According to HISS, an O vacancy with one H inside, in amorphous InSnO (cation ratio In:Sn = 5:1) (Fermi level at the conduction band minimum, against ½O2 and ½H2) (remark: a learned potential made the glass; not checked against measurements; some of its traps are shallow in r2SCAN, and may ionise in a larger cell; at some sites another trap is over 1 eV lower) has a standard deviation over sites of the formation energy (charge -1) of 0.88 eV. According to HSE, one H atom captured in an O vacancy in a-InGaMgO_x (In:Ga:Mg = 1:1:1) (Fermi level at the conduction band minimum, against ½O2 and ½H2) (remark: a learned potential made the glass; not checked against measurements; some of its traps are shallow in r2SCAN, and may ionise in a larger cell) has a standard deviation over sites of the formation energy (charge -1) of 0.59 eV. According to HISS, a substitutional nitrogen impurity (N_O) in an amorphous oxide of Ga and Zn in the atomic ratio 1:1 (Fermi level at the conduction band minimum, against ½N2 and ½O2) (remark: a learned potential made the glass; not checked against measurements, and a related check on crystals missed) has a standard deviation over sites of the formation energy (charge +1) of 0.46 eV and a standard deviation over sites of the formation energy (charge -1) of 0.29 eV. According to DD-PBE0, chlorine interstitial (Cl_i) in amorphous Ga-Zn oxide with Ga:Zn = 1:5 (Fermi level at the conduction band minimum, against ½Cl2) (remark: a learned potential made the glass; not checked against measurements) has a standard deviation over sites of the formation energy (charge -1) of 0.41 eV. At the DD-PBE0 level, O at an interstitial site in amorphous In-Ga-Zn oxide (In:Ga:Zn = 5:1:6 at. ratio) (Fermi level at the conduction band minimum, against ½O2) (remark: a learned potential made the glass; not checked against measurements, and a related check on crystals missed) shows a standard deviation over sites of the formation energy (charge -2) of 0.30 eV. At the HISS level, oxygen interstitial (O_i) in amorphous In-Zn oxide with In:Zn = 1:1 (Fermi level at the conduction band minimum, against ½O2) (remark: a learned potential made the glass; not checked against measurements, and a related check on crystals missed) shows a standard deviation over sites of the formation energy (charge 0) of 0.15 eV. At the HISS level, oxygen vacancy (V_O) in amorphous indium niobium oxide with In:Nb = 5:1 (Fermi level at the conduction band minimum, against ½O2) (remark: a learned potential made the glass; not checked against measurements; single trapped electrons weren't searched, and may be lower in hybrids) shows a standard deviation over sites of the formation energy (charge +2) of 0.45 eV. At the DD-PBE0 level, an O vacancy in amorphous In-Sc oxide (In:Sc = 5:1) (Fermi level at the conduction band minimum, against ½O2) (remark: a learned potential made the glass; not checked against measurements; at some sites another trap is over 1 eV lower) shows a standard deviation over sites of the formation energy (charge 0) of 0.68 eV.